Calculations on MgAg$_2$F$_{12}$ in P$\bar{4}$m2 with SevenNet-l3i5+D3(BJ) (machine-learned potential) (remark: doubtful: it relaxed to a cell whose proportions differ from the given one's by over 8%) yield a G$_{Hill}$ of 4.12 GPa, a Hill-averaged Young's modulus of 11.25 GPa, an elastic tensor component C$_{11}$ of 36.55 GPa, an elastic tensor component C$_{12}$ of 16.96 GPa, an elastic tensor component C$_{13}$ of 5.54 GPa and an elastic tensor component C$_{33}$ of 14.24 GPa.
With r2SCAN+D3(BJ), we obtain for ordered TiBr$_{2.5}$Cl$_{0.5}$ in Amm2 a G$_{Hill}$ of 10.17 GPa, a Hill-averaged Young's modulus of 25.12 GPa and a Voigt-Reuss-Hill Poisson ratio ν$_{VRH}$ of 0.235.
Calculations on Y$_4$Sc$_3$GaO$_{12}$ in P$\bar{1}$ with MACE-MPA-0 (machine-learned potential) yield a G$_{Hill}$ of 78.82 GPa, a Hill-averaged Young's modulus of 203.7 GPa, a Voigt-Reuss-Hill Poisson ratio ν$_{VRH}$ of 0.292, an isotropic aggregate V$_P$ of 7.264 km s⁻¹, a S-wave velocity of the polycrystalline material of 3.934 km s⁻¹ and a Θ$_D$ (elastic) of 566.8 K.
Calculations on ordered InSe$_{0.5}$S$_{0.5}$ in Cm with PET-OMat-S+D3(BJ) (machine-learned potential) (remark: doubtful: it relaxed to a cell whose proportions differ from the given one's by over 8%) yield a G$_{Hill}$ of 16.61 GPa, a Hill-averaged Young's modulus of 42.99 GPa and a Voigt-Reuss-Hill Poisson ratio ν$_{VRH}$ of 0.294.
With MACE-MPA-0 (machine-learned potential), we obtain for TiMnFePt in Pmmm (remark: doubtful: it relaxed to a cell whose proportions differ from the given one's by over 8%) a G$_{Hill}$ of 70.19 GPa, a Hill-averaged Young's modulus of 185.1 GPa, a Voigt-Reuss-Hill Poisson ratio ν$_{VRH}$ of 0.319, an isotropic aggregate V$_P$ of 5.000 km s⁻¹, a S-wave velocity of the polycrystalline material of 2.579 km s⁻¹ and a Θ$_D$ (elastic) of 357.4 K.
With PET-MAD-S 1.6 (machine-learned potential), we obtain for TaSi$_7$C$_3$Ge$_5$ in R3m a G$_{Hill}$ of 54.40 GPa, a Hill-averaged Young's modulus of 140.1 GPa, an elastic tensor component C$_{11}$ of 175.4 GPa, an elastic tensor component C$_{12}$ of 63.89 GPa, an elastic tensor component C$_{13}$ of 69.60 GPa and an elastic tensor component C$_{33}$ of 241.5 GPa.
With MACE-MPA-0 (machine-learned potential), we obtain for Pd$_{12}$AuSn$_3$ in P4/mmm a G$_{Hill}$ of 50.16 GPa, a Hill-averaged Young's modulus of 134.6 GPa, an elastic tensor component C$_{11}$ of 188.2 GPa, an elastic tensor component C$_{12}$ of 118.8 GPa, an elastic tensor component C$_{13}$ of 120.7 GPa and an elastic tensor component C$_{33}$ of 183.1 GPa.
With PET-OMat-S (machine-learned potential), we obtain for V2Mn2FeAl in Cmcm a G$_{Hill}$ of 85.36 GPa, a Hill-averaged Young's modulus of 218.3 GPa, a Voigt-Reuss-Hill Poisson ratio ν$_{VRH}$ of 0.279, an isotropic aggregate V$_P$ of 6.520 km s⁻¹, a S-wave velocity of the polycrystalline material of 3.612 km s⁻¹ and a Θ$_D$ (elastic) of 516.7 K.
With r2SCAN+D3(BJ), we obtain for C$_6$H$_{18}$B$_3$Cl$_6$N$_3$Pb$_3$ in R3c a G$_{Hill}$ of 6.37 GPa, a Hill-averaged Young's modulus of 16.34 GPa, an elastic tensor component C$_{11}$ of 27.53 GPa, an elastic tensor component C$_{12}$ of 8.12 GPa and an elastic tensor component C$_{13}$ of 7.39 GPa.
With SevenNet-l3i5 (machine-learned potential), we obtain for Ni$_5$AuAgIn$_5$ in Cm a G$_{Hill}$ of 34.94 GPa, a Hill-averaged Young's modulus of 94.22 GPa, a Voigt-Reuss-Hill Poisson ratio ν$_{VRH}$ of 0.348, an isotropic aggregate V$_P$ of 4.098 km s⁻¹, a S-wave velocity of the polycrystalline material of 1.977 km s⁻¹ and a Θ$_D$ (elastic) of 251.8 K.
With PET-OMat-S (machine-learned potential), we obtain for Ag$_2$HgBr$_2$I$_2$ in P1 a G$_{Hill}$ of 4.64 GPa, a Hill-averaged Young's modulus of 12.11 GPa, a Voigt-Reuss-Hill Poisson ratio ν$_{VRH}$ of 0.306, an isotropic aggregate V$_P$ of 1.770 km s⁻¹, a S-wave velocity of the polycrystalline material of 0.936 km s⁻¹ and a Θ$_D$ (elastic) of 93.31 K.
Calculations on MgLaPtIn$_3$ in Pmma with MACE-MPA-0 (machine-learned potential) yield a G$_{Hill}$ of 27.66 GPa, a Hill-averaged Young's modulus of 72.91 GPa, a Voigt-Reuss-Hill Poisson ratio ν$_{VRH}$ of 0.318, an isotropic aggregate V$_P$ of 3.556 km s⁻¹, a S-wave velocity of the polycrystalline material of 1.838 km s⁻¹ and a Θ$_D$ (elastic) of 213.1 K.
With PET-MAD-S 1.6 (machine-learned potential), we obtain for ordered Sn$_{0.25}$Ge$_{0.125}$Si$_{0.625}$ in Amm2 a G$_{Hill}$ of 39.59 GPa, a Hill-averaged Young's modulus of 99.95 GPa, a Voigt-Reuss-Hill Poisson ratio ν$_{VRH}$ of 0.262, a H$_V$ (empirical estimate) of 5.978 GPa, an isotropic aggregate V$_P$ of 5.604 km s⁻¹ and a S-wave velocity of the polycrystalline material of 3.180 km s⁻¹.
Calculations on ZrNi$_2$Cu in I4/mmm with SevenNet-0 (machine-learned potential) yield a G$_{Hill}$ of 30.28 GPa, a Hill-averaged Young's modulus of 85.32 GPa, an elastic tensor component C$_{11}$ of 180.3 GPa, an elastic tensor component C$_{12}$ of 147.4 GPa, an elastic tensor component C$_{13}$ of 135.5 GPa and an elastic tensor component C$_{33}$ of 210.1 GPa.
With HSE06, we obtain for SrCaPt6In4 in P6/mmm a G$_{Hill}$ of 58.62 GPa, a Hill-averaged Young's modulus of 151.1 GPa, an elastic tensor component C$_{11}$ of 181.0 GPa, an elastic tensor component C$_{12}$ of 63.25 GPa, an elastic tensor component C$_{13}$ of 86.73 GPa and an elastic tensor component C$_{33}$ of 266.9 GPa.
With PET-OMat-S (machine-learned potential), we obtain for Mg$_2$Mn$_2$S$_3$Se in R3m (remark: not the ground state) a G$_{Hill}$ of 17.85 GPa, a Hill-averaged Young's modulus of 48.30 GPa, an elastic tensor component C$_{11}$ of 85.17 GPa, an elastic tensor component C$_{12}$ of 44.43 GPa, an elastic tensor component C$_{13}$ of 36.64 GPa and an elastic tensor component C$_{33}$ of 87.09 GPa.
With PET-MAD-S 1.6 (machine-learned potential), we obtain for Mg3Zn3S2Se4 in P3m1 a G$_{Hill}$ of 22.99 GPa, a Hill-averaged Young's modulus of 60.81 GPa, an elastic tensor component C$_{11}$ of 91.13 GPa, an elastic tensor component C$_{12}$ of 43.12 GPa, an elastic tensor component C$_{13}$ of 35.98 GPa and an elastic tensor component C$_{33}$ of 100.5 GPa.
With PET-OMat-S (machine-learned potential), we obtain for CaZnSn$_4$ in Immm a G$_{Hill}$ of 14.25 GPa, a Hill-averaged Young's modulus of 38.26 GPa, a Voigt-Reuss-Hill Poisson ratio ν$_{VRH}$ of 0.342, an isotropic aggregate V$_P$ of 3.148 km s⁻¹, a S-wave velocity of the polycrystalline material of 1.542 km s⁻¹ and a Θ$_D$ (elastic) of 172.3 K.
Calculations on InAlPSb in P3m1 with SevenNet-0 (machine-learned potential) yield a G$_{Hill}$ of 18.14 GPa, a Hill-averaged Young's modulus of 48.56 GPa, an elastic tensor component C$_{11}$ of 77.78 GPa, an elastic tensor component C$_{12}$ of 39.65 GPa, an elastic tensor component C$_{13}$ of 33.16 GPa and an elastic tensor component C$_{33}$ of 83.39 GPa.
With MACE-MPA-0 (machine-learned potential), we obtain for Mg$_3$Sc$_2$O$_6$ in R3m a G$_{Hill}$ of 47.73 GPa, a Hill-averaged Young's modulus of 126.8 GPa, an elastic tensor component C$_{11}$ of 203.5 GPa, an elastic tensor component C$_{12}$ of 124.1 GPa, an elastic tensor component C$_{13}$ of 67.88 GPa and an elastic tensor component C$_{33}$ of 189.4 GPa.
Calculations on Ni5Si3 in Cmmm with PET-OMat-S (machine-learned potential) yield a G$_{Hill}$ of 66.96 GPa, a Hill-averaged Young's modulus of 180.7 GPa, a Voigt-Reuss-Hill Poisson ratio ν$_{VRH}$ of 0.349, an isotropic aggregate V$_P$ of 6.359 km s⁻¹, a S-wave velocity of the polycrystalline material of 3.061 km s⁻¹ and a Θ$_D$ (elastic) of 461.1 K. Experiment gives Ni5Si3 (phase not stated) a Young's modulus of 176.58 GPa.
With PET-OMat-S (machine-learned potential), we obtain for Zr3Ni2Si3Ge in Cm a G$_{Hill}$ of 71.76 GPa, a Hill-averaged Young's modulus of 185.1 GPa, a Voigt-Reuss-Hill Poisson ratio ν$_{VRH}$ of 0.290, an isotropic aggregate V$_P$ of 6.147 km s⁻¹, a S-wave velocity of the polycrystalline material of 3.345 km s⁻¹ and a Θ$_D$ (elastic) of 443.1 K.
Calculations on Cd$_3$Be$_2$S$_5$ in Imm2 (on the lattice of Cd3Be2Se5) with PBEsol yield a G$_{Hill}$ of 25.81 GPa, a Hill-averaged Young's modulus of 62.43 GPa, a Voigt-Reuss-Hill Poisson ratio ν$_{VRH}$ of 0.209, an isotropic aggregate V$_P$ of 4.350 km s⁻¹ and a S-wave velocity of the polycrystalline material of 2.637 km s⁻¹.
Calculations on Cs$_2$RbIrO$_6$ in Fm$\bar{3}$m with LDA yield a G$_{Hill}$ of 22.11 GPa, a Hill-averaged Young's modulus of 58.63 GPa, an elastic tensor component C$_{11}$ of 127.4 GPa, an elastic tensor component C$_{12}$ of 20.49 GPa and an elastic tensor component C$_{44}$ of 11.07 GPa.
Calculations on WPd$_4$ in I4/m with PBEsol yield a G$_{Hill}$ of 95.57 GPa, a Hill-averaged Young's modulus of 253.7 GPa, an elastic tensor component C$_{11}$ of 346.1 GPa, an elastic tensor component C$_{12}$ of 175.2 GPa, an elastic tensor component C$_{13}$ of 207.6 GPa and an elastic tensor component C$_{33}$ of 333.9 GPa.
With PET-MAD-S 1.6 (machine-learned potential), we obtain for LaHg$_2$Al in Fm$\bar{3}$m a G$_{Hill}$ of 8.70 GPa, a Hill-averaged Young's modulus of 25.07 GPa, an elastic tensor component C$_{11}$ of 84.52 GPa, an elastic tensor component C$_{12}$ of 63.45 GPa, an elastic tensor component C$_{44}$ of 7.66 GPa and a Voigt-Reuss-Hill Poisson ratio ν$_{VRH}$ of 0.441.
With PET-OMat-S (machine-learned potential), we obtain for Ti$_2$MnRh$_2$AuGa$_2$ in P$\bar{4}$m2 a G$_{Hill}$ of 51.54 GPa, a Hill-averaged Young's modulus of 140.5 GPa, an elastic tensor component C$_{11}$ of 252.8 GPa, an elastic tensor component C$_{12}$ of 109.8 GPa, an elastic tensor component C$_{13}$ of 159.7 GPa and an elastic tensor component C$_{33}$ of 180.1 GPa.
With MACE-MPA-0 (machine-learned potential), we obtain for Ni$_2$Cu$_7$ in Immm a G$_{Hill}$ of 55.27 GPa, a Hill-averaged Young's modulus of 147.1 GPa, a Voigt-Reuss-Hill Poisson ratio ν$_{VRH}$ of 0.330, an isotropic aggregate V$_P$ of 4.970 km s⁻¹, a S-wave velocity of the polycrystalline material of 2.502 km s⁻¹ and a Θ$_D$ (elastic) of 367.4 K.
With PET-OMat-S (machine-learned potential), we obtain for NiAgSn$_6$ in P3 a G$_{Hill}$ of 4.61 GPa, a Hill-averaged Young's modulus of 13.45 GPa, a Γ-point frequency of the computational cell's topmost phonon branch of 213.5 1/cm, an energy per atom referenced to the R$\bar{3}$ atomic arrangement of 13.03 meV atom⁻¹, a Voigt-Reuss-Hill Poisson ratio ν$_{VRH}$ of 0.457 and an isotropic aggregate V$_P$ of 2.812 km s⁻¹.
Calculations on CoRuAl in P3m1 (on the lattice of CoAgAl) with PET-OMat-S (machine-learned potential) yield a G$_{Hill}$ of 51.81 GPa, a Hill-averaged Young's modulus of 132.2 GPa, an elastic tensor component C$_{11}$ of 182.4 GPa, an elastic tensor component C$_{12}$ of 84.53 GPa, an elastic tensor component C$_{13}$ of 44.99 GPa and an elastic tensor component C$_{33}$ of 177.7 GPa.
With PET-MAD-S 1.6 (machine-learned potential), we obtain for Au6GaBi in Pmm2 (remark: doubtful: it relaxed to a cell whose proportions differ from the given one's by over 8%) a G$_{Hill}$ of 13.07 GPa, a Hill-averaged Young's modulus of 37.47 GPa, a Voigt-Reuss-Hill Poisson ratio ν$_{VRH}$ of 0.433, an isotropic aggregate V$_P$ of 2.697 km s⁻¹, a S-wave velocity of the polycrystalline material of 0.925 km s⁻¹ and a Θ$_D$ (elastic) of 115.7 K.
Calculations on Ti3CrC4 in Cmmm with MACE-MPA-0 (machine-learned potential) yield a G$_{Hill}$ of 192.4 GPa, a Hill-averaged Young's modulus of 467.1 GPa, a Voigt-Reuss-Hill Poisson ratio ν$_{VRH}$ of 0.213, an isotropic aggregate V$_P$ of 9.998 km s⁻¹, a S-wave velocity of the polycrystalline material of 6.035 km s⁻¹ and a Θ$_D$ (elastic) of 935.6 K.